Computed values

With DD-r2SCAN, we obtain for a La vacancy (VLa) in rhombohedral LAO (μ_tot(q = +2) = 5 μB, μ_tot(q = +1) = 4 μB) (remark: a real capture probably passes through an excited state; the carrier changes its orbital on the way; from an extrapolated curve; such barriers missed their lab check, and real ones can be far lower) a classical hole capture barrier at charge +1 from the configuration coordinate diagram of 0.04 eV and a Marcus barrier for hole capture in charge state +1 of 0.04 eV. With DFT-r2SCAN, we obtain for a Rh-on-In substitution (RhIn) in indium phosphide (μ_tot(q = 0) = 2 μB, μ_tot(q = -1) = 3 μB) (remark: the spin is unsure; such values missed their lab check) an energy released on relaxing charge state 0 from the equilibrium geometry of charge state -1 to its own of 0.14 eV, a SHR in charge state 0, from the geometry of charge state -1 of 9.1, an effective mode energy in charge state 0, one-dimensional 0/-1 configuration coordinate of 14 meV, an energy released on relaxing charge state -1 from the equilibrium geometry of charge state 0 to its own of 0.15 eV, a SHR in charge state -1, from the geometry of charge state 0 of 9.4 and an effective mode energy in charge state -1, one-dimensional 0/-1 configuration coordinate of 14 meV. Calculations on a Re-on-Al substitution (ReAl) in corundum (aluminum oxide) (charge +2, spin 1, about C1 symmetry, nucleus: Al with 6 O at 1.81 to 2.05 Å, 2.9 Å from the atom with the most spin) with PBEsol on HSE06 geometries (remark: the isotropic part lacks core polarization) yield a ²⁷Al isotropic hyperfine coupling constant of 11.1 MHz and an axial part b of the aluminum-27 hyperfine interaction (A∥ = A_iso + 2b) of 1.00 MHz. With LAK on r2SCAN geometries, we obtain for heavily doped Ge (Fd-3m) with O substituting for 0.781% of the host atoms (3.4×10²⁰ cm⁻³) (periodic array of neutral dopants, at the undoped r2SCAN lattice, site symmetry mm2, no spin-orbit coupling, conduction band edge taken at L) (remark: not checked against measurements; another form is close in energy, and other methods may prefer it; its carriers are neither clearly free nor bound) a dopant-induced shift of the lowest CBM sublevel of -0.108 eV, an unfolding weight of the lowest-energy CBM sublevel of 18 %, a dopant-induced shift of the second-lowest CBM sublevel of 0.033 eV, a spectral weight of the second-lowest level of the split conduction band edge of 36 %, a 3rd-lowest CBM sublevel shift (doped minus undoped) of 0.076 eV and a third-lowest split CB-edge level spectral weight of 36 %. Calculations on the dissociation of adsorbed MoO2I2 into adsorbed MoOI2 and O on Al-precovered Mo(321) (5.4 Al atoms per nm²) (supercell area of 1.11 nm²) with harmonic transition-state theory on RPBE//rev-vdW-DF2 (remark: it may split as it lands; may be too fast, as any rise to the separated fragments isn't counted) yield a log10 of the forward rate constant in s⁻¹ at 200 °C of 9.8, a log10 of the forward rate constant in s⁻¹ at 300 °C of 10.4 and a log10 of the forward rate constant in s⁻¹ at 400 °C of 10.8. Calculations on the bond scission of adsorbed CoH(PF3)4 that gives Co(PF3)4* and H* on cobalt (0001) with rev-vdW-DF2 (remark: it probably has a faster way to split) yield a dTS(Co-H), breaking bond of 1.84 Å, a magnitude of the TS imaginary frequency with the slab atoms held fixed of 571 cm⁻¹, a q_ads(TS), net Bader charge of -0.46 e and a ZPE difference between transition state and initial state of -0.15 eV. With transition-state theory with Eckart tunneling on CCSD(T)//ωB97X-D3(BJ), we obtain for the homogeneous gas-phase protolytic reaction between RuOF4 and H2O2 producing RuO(OOH)F3 and HF (remark: the same calculation in ωB97M-V missed its lab check on rates; its basis overbinds saddles with such heavy atoms, so the barrier is probably too low) a log₁₀ of the rate coefficient in cm³ molecule⁻¹ s⁻¹ at 100 °C in the high-pressure limit of -14.0, a log₁₀ of the rate coefficient in cm³ molecule⁻¹ s⁻¹ at 200 °C in the high-pressure limit of -14.0, a log₁₀ of the rate coefficient in cm³ molecule⁻¹ s⁻¹ at 300 °C in the high-pressure limit of -14.0 and a log₁₀ of the rate coefficient in cm³ molecule⁻¹ s⁻¹ at 400 °C in the high-pressure limit of -14.0. Calculations on a Hf–vacancy defect pair (HfGa–VGa) in beta-gallium(III) oxide (Ga sites: CN = 4 to O, d_avg = 1.84 Å, and CN = 4 to O, d_avg = 1.84 Å, M = 1 μB (q = -1), 0 μB (q = -2), metastable at q = -2) with DFT-HSE06 (remark: it has rearranged away from the named sites; one charge is never the lowest (negative U); the host also self-traps holes; such energies were too low in their lab check) yield a vertical PL energy, valence band hole captured by the defect at q = -2 of 1.05 eV and a vertical optical transition energy for hole ionization at q = -1 of 3.53 eV. With r2SCAN+rVV10, we obtain for iPrOH adsorbed on amorphous HfO2 with 6.7 F per nm² (molecular adsorption, coverage 0.84 nm⁻²) (remark: one small patch, and a learned potential made the glass; the surface is metastable, as it has a lower form; a bond of the surface opens) a substrate deformation energy E_def,sub of 0.35 eV, an energy cost of distorting the adsorbate from its free geometry to its adsorbed geometry of 0.08 eV, a ΔE_int of the deformed adsorbate and slab of -2.09 eV and a dispersion component of the adsorption energy from the nonlocal correlation functional of -0.25 eV. Calculations on the reaction IrCp(CO)2* → Ir(cyclo[CCHCHCHCH])(CO)2* + H* on Ir(211) precovered with 1.6 (Cp) per nm² (supercell area of 1.82 nm²) with optB88-vdW//rev-vdW-DF2 (remark: the same calculation in rev-vdW-DF2 missed its lab check on clean surfaces' barriers) yield an activation energy (Ea) relative to the adsorbed reactant state of 0.60 eV, a transition-state energy referenced to the vapour-phase reactant of -4.00 eV and a change in apparent activation energy relative to the clean surface, both measured from the gas phase of 0.03 eV. With rev-vdW-DF2, we obtain for the reaction Ru(hfac)2(CO)2* → Ru(CF3C(O)CC(CF3)O)(hfac)(CO)2* + H* on Ru(0001) precovered with 3.8 NH per nm² (1.59 nm² cell, hfac: hexafluoroacetylacetonate) a dTS(C-H), breaking bond of 1.60 Å, a magnitude of the TS imaginary frequency with the slab atoms held fixed of 900 cm⁻¹, a q_ads(TS), net Bader charge of -2.11 e and a ZPE difference between transition state and initial state of -0.17 eV. With r2SCAN on HSE06 geometries, we obtain for a Fe-on-B substitution (FeB) in c-boron nitride (charge -1, spin 2, about D2d symmetry, nucleus: B with 4 N at 1.56 to 1.57 Å, 3.61 Å from the atom with the most spin, mean of 6 alike) a nuclear quadrupole coupling constant of ¹¹B of -0.18 MHz and a N↑ − N↓ in the atom's Voronoi cell of 0.000 electrons. Calculations on the reaction Ru(acac)2(CO)2* → Ru(CH3C(O)CC(CH3)O)(acac)(CO)2* + H* on Al-terminated RuAl(100) precovered with 14.9 Al per nm² (1.61 nm² cell, acac: acetylacetonate) with RPBE//rev-vdW-DF2 (remark: the layer is metastable; the clean surface was searched harder than the layer; it binds differently on the clean surface) yield a change in apparent activation energy relative to the clean surface, both measured from the gas phase of 2.75 eV. With G0W0@ωB97X-D3(BJ)//ωB97X-D3(BJ), we obtain for gaseous InCpMe (name: (cyclopentadienyl)(methyl)indium) (remark: not checked against measurements) an EB of occupied level 1 (numbered from the HOMO, degenerate levels grouped) of 6.7 eV, an EB of occupied level 2 (numbered from the HOMO, degenerate levels grouped) of 8.4 eV, an EB of occupied level 3 (numbered from the HOMO, degenerate levels grouped) of 8.9 eV, an EB of occupied level 4 (numbered from the HOMO, degenerate levels grouped) of 10.0 eV, an EB of occupied level 5 (numbered from the HOMO, degenerate levels grouped) of 10.9 eV and an EB of occupied level 6 (numbered from the HOMO, degenerate levels grouped) of 12.8 eV. Calculations on the aqueous cleavage of the Si-O bond of Si(CH3)2-O in the ring Si(CH3)2O(SiH2O)2 (a cluster model of a low-k organosilicate) by HF2⁻ (3 further explicit waters, etchant at 1 mol/L, associative path) with LC-ωPBE-D3(BJ)/SMD//B3LYP-D4 (remark: this method missed its lab check) yield a free energy of the pre-reaction complex with respect to the isolated reactants at 25 °C of 31.0 kJ/mol, a Gibbs free energy change at 25 °C from the separated reactants to transition state 1 (Si-F bond-forming step) of 94.0 kJ/mol, a G(adduct intermediate) − G(separated reactants) at 25 °C of 73.5 kJ/mol, a ΔG‡ of the second TS (Si–O scission with H transfer, 25 °C) measured from the separated reactants of 73.1 kJ/mol and a ΔGPC relative to isolated reactants (T = 25 °C) of 18.8 kJ/mol. Calculations on a P–Ti defect pair (PSi–TiSi) in beta-silicon nitride (lowest-energy structure taken separately for each charge) with DFT-r2SCAN (remark: not checked against measurements) yield a (0/2-) charge transition level above the VBM of 3.70 eV, a pressure coefficient of the (0/-2) charge transition level with respect to the valence band edge of 17 meV/GPa and a pressure coefficient of the (0/-2) transition level relative to the conduction band, as depth below the CBM of -3 meV/GPa. With DFT-r2SCAN, we obtain for a Zn atom (bonded to 4 O; 3.73 Å from the defect) at an O vacancy holding one H (charge -1; as H on metal; the missing O was bonded to 4 In; nearest metals In at 1.9 Å, In at 2.0 Å, In at 2.3 Å, In at 2.9 Å and Zn at 3.7 Å) in a-In-Zn-O (cation ratio In:Zn = 5:1) (remark: not checked against measurements; a learned potential made the glass; it may ionize in a larger cell; metals trap two of the electrons, and in HSE06 such forms are almost never as stable as charge +1; without the cell's charged background, about 0.2 eV higher per unit of positive charge; with the core hole its sign may differ) an initial-state Zn 1s core-level binding energy shift relative to the Zn average in the defect-free film of 0.08 eV and an initial-state Zn 1s core-level binding energy shift relative to the same atom in the defect-free structure of 0.06 eV. With r2SCAN ΔSCF on HSE06 geometries, we obtain for a Hf atom (bonded to 4 O at 1.94 to 2.23 Å and 1 Hf at 3.23 Å; 1.7 Å from the defect's centre; 1.0 Å into the monoclinic HfO2 from the interface) at an O vacancy (charge 0; 0.8 Å into the monoclinic HfO2 from the interface) in a stack of monoclinic HfO2(001) on amorphous SiO2 (remark: atoms' shifts narrowly missed their lab check; one small model of the interface; the frozen core made Hf's shifts 21% too large in test molecules) a Hf 4f core-level shift relative to the same atom in the defect-free structure of -0.57 eV. Calculations on the Mn interstitial (Mn_i) in GaAl7N8 (gallium aluminum nitride) (space group #8) (chemically ordered alloy) with DD-RSH-CAM yield a minimum Mn–N interatomic distance in charge state -2 of 1.90 Å. With RPBE on r2SCAN geometries, we obtain for Ti migration by the interstitial mechanism in ZrB2 (space group P6/mmm) (remark: not checked against measurements; may not be converged with the cell's size; a lower path may be missing) a dissolution energy of Ti at the rate-limiting saddle point (reference: bulk titanium) of 11.65 eV. Calculations on the S interstitial (S_i) in titanium (space group #194) (p(S2) = 1 bar, compound formation neglected) with PBEsol on rescaled r2SCAN geometries (remark: not checked against measurements; beyond the dilute limit, so only a formal value) yield a base-10 logarithm of the solid solubility of sulfur at 100 °C in atoms per matrix atom of 31.4, a base-10 logarithm of the solid solubility of sulfur at 400 °C in atoms per matrix atom of 15.1 and a base-10 logarithm of the solid solubility of sulfur at 800 °C in atoms per matrix atom of 7.6. With RPBE//rev-vdW-DF2, we obtain for the breakup of surface-bound CH3CHC into an adsorbed CH2CHC fragment and one hydrogen adatom on the scandium/silicon-terminated (010) face of ScSi (c the shortest axis, b the longest) (remark: not checked against measurements) a reaction energy relative to isolated adsorbed species, without coadsorbate interactions of 0.02 eV. With LC-ωPBE-D3(BJ)/SMD//B3LYP-D4 with no outer waters and a literature proton hydration energy, we obtain for the aqueous equilibrium [Sb(H3SiO4)(OH)2] + H2O ⇌ [Sb(H2SiO4)(OH)2(H2O)]⁻ + H⁺ (ligand, in any protonation state: silicate) (remark: the same calculation in ωB97M-V/SMD missed its lab check; the method's mean absolute error on like measurements is 4.1 log units) a pK_a at 25 °C of 15.4. Calculations on a B–S defect pair (BC–SC) in 4H-silicon carbide (space group #186) (4H polytype, charge 0, spin 1/2, on the hexagonal site of C and the quasi-cubic site of C, about C1 symmetry, nucleus: C with 4 Si at 1.84 to 1.90 Å, 1.84 Å from the atom with the most spin) with DFT-HSE06 (remark: probably depends on the cell's size; rough, as it's sensitive to the k-mesh) yield an A(¹³C) principal value (smallest in magnitude) of 27.9 MHz, a principal ¹³C hyperfine coupling constant of intermediate magnitude of 28.3 MHz, a principal ¹³C hyperfine coupling constant of largest magnitude of 32.4 MHz and a core-polarization contribution to the ¹³C isotropic hyperfine coupling constant of -0.06 MHz. Calculations on an N atom (in C3H8N; bonded to 2 C, and to 2 Si of the surface) of the adsorbed product of the step Hf(NEtMe)4 → Hf(NEtMe)3* + NEtMe* on clean α-quartz SiO2(0001), reconstructed with Si–O–Si bridges (θ = 0.70 nm⁻²) with r2SCAN+rVV10 (remark: the product may have lower forms) yield a shortest N-C bond distance of 1.50 Å, a longest N–C bond of 1.56 Å, a shortest N–Si bond length to the surface of 1.84 Å, a d_max(N–Si_surf) of 1.88 Å and a z coordinate relative to the highest non-hydrogen atom of the slab without adsorbate of 0.7 Å. With PBEsol ΔSCF on HSE06 geometries, we obtain for a Hf atom (bonded to 6 O at 1.98 to 2.30 Å; 3.4 Å from the defect's centre; at the interface) at an O vacancy with added 2 H (charge +4; 0.7 Å into the amorphous HfO2 from the interface) in a stack of a-HfO2-coated a-In3GaZn2O8 (remark: atoms' shifts narrowly missed their lab check; one small model of the interface; includes a wider rearrangement of the stack; the passivant doesn't stay bonded at the defect; the frozen core made Hf's shifts 21% too large in test molecules) a Hf 4f core-level shift relative to the same atom in the defect-free structure of 0.57 eV, a Hf 4f core-level shift in the initial-state approximation, with respect to the same atom in the absence of the defect of 0.54 eV and a ΔEB^final(Hf 4f), screening term only, vs. the same atom without the defect of 0.03 eV. With DFT-HSE06, we obtain for a V_N–H complex near the Si3N4/polar GaN interface (Ga-face (0001) GaN/a-Si3N4 interface 1, 1.2 Å into the Si3N4) (remark: one site in one model; the passivant doesn't stay bonded at the defect; not checked against measurements) an energy gained by binding H, relative to interstitial H 1.8 Å into a-Si3N4, for EF at the GaN valence-band edge of -2.98 eV and a H passivation (binding) energy vs. interstitial H at 1.8 Å depth in amorphous Si3N4, EF − EV = Eg/2 in GaN, positive if bound of -1.27 eV. With r2SCAN on HSE06 geometries, we obtain for Y on Zr's site in monoclinic ZrO2 (space group P21/c) (charge 0, spin 1/2, about C1 symmetry, nucleus: O with 3 Zr at 2.05 to 2.16 Å, 2.7 Å from the atom with the most spin) (remark: a lower, rearranged state exists; in a test radical the isotropic part was over 25% off the all-electron value) an isotropic part of the ¹⁷O hyperfine tensor of -5.40 MHz and a uniaxial hyperfine constant b of the oxygen-17 nucleus (A∥ = a + 2b) of -7.28 MHz. With CCSD(T)//ωB97X-D3(BJ), we obtain for the gas-phase dissociative electron attachment e⁻ + SiBr(OMe)3 → Si(OMe)3⁻ + Br (remark: not checked against measurements) a 0 K thermochemical threshold energy of 2.99 eV. Calculations on gaseous Si(OMe)3(dmp)⁺ (doublet, cation of: (3-dimethylaminopropyl)trimethoxysilane) with ωB97X-D3(BJ) yield a zero-point energy EZP of 8.126 eV. Calculations on gaseous P(NHMe)3⁺ (doublet, cation of: tris(methylamino)phosphine) with ωB97X-D3(BJ) yield a P Hirshfeld charge of 0.45 e, a least positive Hirshfeld charge on one methylamido ligand of 0.17 e, a most positive Hirshfeld charge on one methylamido ligand of 0.19 e, a Hirshfeld spin population on the P atom of 0.49, a lowest Hirshfeld spin population on one methylamido ligand of 0.15 and a highest Hirshfeld spin population on one methylamido ligand of 0.19. Calculations on the reactant complex of the gas-phase ligand exchange Cu(iPr-amd) + SiCl4 → CuCl + SiCl3N(C(CH3)(NCH(CH3)2))(CH(CH3)2) (singlet; iPr-amd: N,N'-diisopropylacetamidinate) with ωB97X-D3(BJ) yield a Si-N internuclear distance for the bond formed in going from reactants to products of 4.19 Å and a Mayer bond order of the Si–N bond formed in the reaction of 0.00.